Calculated properties

With r2SCAN (VASP), we obtain for S on Sb's site at the intrinsic stacking fault on (111) in AlSb (F-43m) (charge +1) (remark: not checked against measurements; uncertain by about 0.005 eV from the potential step across the fault) a dopant segregation energy at the site closest to the fault plane, taken from the side of the polar fault with the lower dopant energy, negative values meaning segregation is favored of 0.008 eV.
With DFT (r2SCAN), we obtain for Ba-doped polar orthorhombic HfO2 (Pca2₁) with Ba on 3.12% of cation sites and charge-compensating vacancies on 1.56% of O sites (σ = 0, Hf31BaO63 SQS (one configuration), homogeneous P reversal through Pbcm, O anions traversing the metal planes) (remark: the same calculation in r2SCAN+rVV10 missed its lab check; real films switch at far lower fields) an intrinsic coercive field from the maximum slope of the switching path, forward of 20.2 MV/cm and an intrinsic coercive field from max. dE/dP along the path, backward switching of 18.7 MV/cm.
With optB88-vdW//r2SCAN+rVV10, we obtain for the reaction Ru(chd)(CO)3 → Ru(chd)(CO)2* + CO (Ru(chd)(CO)3 = tricarbonyl(1,3-cyclohexadiene)ruthenium) on amorphous Ta2O5 with 4.7 OH per nm² (1.27 nm² cell) (remark: r2SCAN+rVV10 missed its lab check on barriers; a lower path may exist; one patch of a glass that a learned potential made; the slab has a lower form) an activation barrier from the adsorbed state of 1.55 eV and a transition-state energy relative to the separated reactants of 0.30 eV.
With ωB97M-V/C-PCM//B3LYP-D4, we obtain for the oxidation of the Ge–Si bond in the SiGe cluster model Ge(SiH3)2F-SiH3 by H2O2 in aqueous solution (3 extra explicit H2O, [etchant] = 1 M, multistep oxidation, not the lowest path found) (remark: this method missed its lab check; ωB97M-V's barriers for Ge and SiGe are far above those from measured etch rates) a free energy of activation ΔG_act (25 °C, max. rise from reactants or any prior minimum) of 117.8 kJ mol⁻¹.
With ωB97M-V//ωB97X-D3(BJ), we obtain for gaseous AlHCl2 (name: dichlorohydridoaluminium) an Al-centred 3p character of the orbital holding the additional electron in the structurally relaxed anion of 45 %, an Al-centred 3s character of the orbital holding the additional electron in the structurally relaxed anion of 26 %, a Cl-centred 3p character of the orbital holding the additional electron in the structurally relaxed anion of 14 %, a H-centred 1s character of the orbital holding the additional electron in the structurally relaxed anion of 7 %, an added-electron orbital character not attributable to occupied free-atom shells (geometry-optimized anion) of 8 % and a r.m.s. radius of the attached electron's orbital in the geometry-optimised anion of 2.0 Å.
With RPBE at r2SCAN's lattice, we obtain for H(i)–V(Se) in sphalerite ZnSe (charge +1, C2v symmetry, local vibrational mode: the 3rd highest of 3, a bend or wag of H across its bonds to Zn and Zn) a harmonic wavenumber for a supercell of 64 lattice sites with single-k-point sampling of 564 cm⁻¹.
Calculations on LaOsGe3 (I4mm) (at the r2SCAN equilibrium geometry) with LAK yield a ballistic conductance per unit area across the (001) plane of 0.469 ×10¹⁵ S/m², a ballistic conductance per unit area across the (100) plane of 0.318 ×10¹⁵ S/m², a ballistic conductance per unit area across the (110) plane of 0.306 ×10¹⁵ S/m², a ballistic conductance per unit area across the (101) plane of 0.357 ×10¹⁵ S/m² and a ballistic conductance per unit area across the (111) plane of 0.330 ×10¹⁵ S/m².
With HSE06 at r2SCAN's lattice, we obtain for H(i)–Ti(Si) in beta-Si3N4 (charge -2, Cs symmetry, local vibrational mode: the 3rd highest of 7) a harmonic wavenumber for a supercell of 84 lattice sites with single-k-point sampling of 1441 cm⁻¹.
Calculations on gaseous WF4Cl (name: chlorotetrafluorotungsten) with ωB97X-D3(BJ) yield a min. W-F distance (centre to ligand) of 1.820 Å, a longest center-to-ligand W–F distance of 1.889 Å, a r(W-Cl) of 2.226 Å, a minimum Cl-W-F angle of 92 deg, a widest Cl–W–F angle of 113 deg and a smallest ∠(F–W–F) of 89 deg.
With r2SCAN+rVV10, we obtain for bis(tert-butylimido)bis(dimethylamido)molybdenum adsorbed on a full inhibitor layer of acetic acid (bound by AcOH + OH* → C2H3O2* + H2O; 3.4 per nm²) on a-SiO2 with an OH site density of 4.1 sites/nm² (1.45 nm² supercell) (remark: not checked against measurements; one patch of a glass that a learned potential made; the slab has a lower form) a non-dissociative adsorption energy (negative if bound) of -0.88 eV.
With B2GP-PLYP-D3(BJ)//ωB97X-D3(BJ), we obtain for gaseous GaEt2 (name: diethylgallium) (remark: not checked against measurements) a vertical ionization potential of 6.75 eV, an IP_ad of 5.73 eV, a vertical EA of 0.62 eV, an adiabatic electron affinity (EA_a) of 1.00 eV and a first VDE of the corresponding monoanion of 1.26 eV.
Calculations on a surface Ir atom (bonded to 9 Ir, and to O of the adsorbate; 1.2 Å below the adsorbate-free surface's top heavy atom; one of 2 alike) beside reacted EtCOOH (split into C3H5O (on Ir and O) and OH (on Ir)) on Ir(111)-(2×2)-O (θ = 1/4, fcc sites) (surface concentration Γ = 0.98 nm⁻²) with r2SCAN+rVV10 (remark: other products may be lower) yield a smallest bond length d(Ir–Ir) of 2.68 Å, a largest bonded Ir–Ir distance of 2.75 Å and an interatomic distance of the Ir-O bond (substrate to adsorbate) of 1.97 Å.
Calculations on an O atom (bonded to 2 In and 2 Zn; 3.27 Å from the defect) (the lower in coupling of 2 such) at an O vacancy holding one H (charge +1; as H on metal; the missing O was bonded to 3 In and 1 Zn; nearest metals In at 2.0 Å, In at 2.3 Å, In at 2.5 Å, Zn at 2.6 Å and Zn at 2.6 Å) in In-Zn-O in the amorphous phase (In:Zn at. ratio 1:1) with DFT (r2SCAN) (remark: such values missed their lab check; a learned potential made the glass; the sign means little, as η is near 1) yield a C_Q (e²qQ/h) of ¹⁷O of 1.77 MHz and a quadrupole asymmetry parameter η of 0.97.
Calculations on the step from cyclo[C(CCHO)CCHCHCH]* and O* (initial state) to cyclo[C(CCO)CCHCHCH]* and OH* (final state) on the Rh(211) facet with harmonic transition-state theory on rev-vdW-DF2 (remark: this method missed its lab check on barriers) yield a log10 of the forward rate constant in s⁻¹ at 200 °C, per site at unit coverages of 0.5, a log10 of the forward rate constant in s⁻¹ at 300 °C, per site at unit coverages of 2.8, a log10 of the forward rate constant in s⁻¹ at 400 °C, per site at unit coverages of 4.3 and a 300 °C reverse rate constant per site at unit coverages, log10(k/s⁻¹) of 0.2.
With B3LYP-D4/C-PCM, we obtain for the third transition state in the aqueous cleavage of the Sn-O bond of Sn(CH3)(OH)2-OSn(OH)2CH3 (a cluster model of a tin-oxo resist) by HF (3 further explicit waters, etchant at 1 mol/L, a path on which the metal first binds the new group; at this point: 3 H transfers) a Sn–O distance to the leaving group of 2.233 Å and a magnitude of the imaginary frequency ν‡ of 544 cm⁻¹.
Calculations on a dangling bond of Si3≡C• type near the SiO2 interface with both polar faces of 4H-SiC (model 3) (0.8 Å into the 4H-SiC from interface 2, the C face, (000-1), of 4H-SiC against SiO2, total charge 0, reaction: C• + H2 → C-H + H) with r2SCAN+rVV10 (remark: one path at one site in one model; the same calculation in HSE06 missed its lab check) yield a relative energy of the initial state (zero: separated neutral dangling bond and H2 gas molecule) of 0.10 eV, a saddle-point energy relative to the neutral dangling bond and H2 at infinite separation of 0.71 eV, an energy change from the isolated neutral dangling bond and gaseous H2 to the final state of 0.23 eV and a total-energy change from separated reactants to separated products of 0.32 eV.